Calculated properties

Calculations on the etch step SF4(g) → F (on 1 Zr) + SF3 (on 1 O and 2 Zr) (SF4 breaking its S-F bond) on clean monoclinic ZrO2(-111) surface (1.33 nm² cell) with rev-vdW-DF2//r2SCAN+rVV10 (remark: not checked against measurements) yield an adsorption energy before reaction (negative if bound) of -0.83 eV and a reaction energy (from the separated reactants to the product) of -2.71 eV.

With HSE06-D3(BJ)//r2SCAN+rVV10, we obtain for the reaction Si3H8(g) → Si2H5* + SiH3* (dissociative adsorption; Si2H5 goes to the Ge atom and SiH3 to the Sn atom) at the two atoms of one dimer (bare Ge and bare Sn) on hydrogen-passivated (2×1) reconstruction of the germanium (001) surface, outside the reaction site (2.56 nm² cell) (remark: not checked against measurements) an adsorption energy before reaction (negative if bound) of -0.80 eV and a reaction energy (from the separated reactants to the product, at the best site found) of -2.21 eV.